## Al-doped rutile TiO₂ with 1 Al replacing Ti and 1 interstitial H per 8 formula units, most stable configuration found, (101)-oriented film pseudomorphic on MoO₂, P1 symmetry
r²SCAN+rVV10 results
remark: not checked against measurements; for one orientation of the dopants; the film keeps a shear from its dopants' order
in-plane strain ε_a imposed through the basal lattice constant (tensile > 0): 5.88 %
strain applied to the film plane via the c lattice parameter (tension positive): -5.50 %

## oxygen-deficient Mg-doped rutile TiO₂ (1 Ti-site Mg and 1 O vacancy in 8 f.u.), lowest-energy configuration found, (110) film epitaxially strained to IrO₂, space group Cm
r²SCAN+rVV10 results
remark: not checked against measurements; for one orientation of the dopants; the film keeps a shear from its dopants' order
in-plane strain ε_a imposed through the basal lattice constant (tensile > 0): -2.72 %
strain applied to the film plane via the c lattice parameter (tension positive): 5.99 %

## oxygen-deficient Al-doped rutile TiO₂ (2 Ti-site Al and 1 O vacancy in 8 f.u.), lowest-energy configuration found, (110) film epitaxially strained to IrO₂, space group Cm
DFT-PBEsol results
remark: not checked against measurements; the film keeps a shear from its dopants' order
in-plane strain ε_a imposed through the basal lattice constant (tensile > 0): -1.66 %
strain applied to the film plane via the c lattice parameter (tension positive): 7.02 %

## oxygen-deficient Al-doped rutile TiO₂ (2 Ti-site Al and 1 O vacancy in 8 f.u.), lowest arrangement found, (110) film strained 50% of the way to the lattice of MoO2, space group Cm
DFT-PBEsol results
remark: not checked against measurements; the film keeps a shear from its dopants' order
in-plane strain ε_a imposed through the basal lattice constant (tensile > 0): 3.27 %
strain applied to the film plane via the c lattice parameter (tension positive): -2.96 %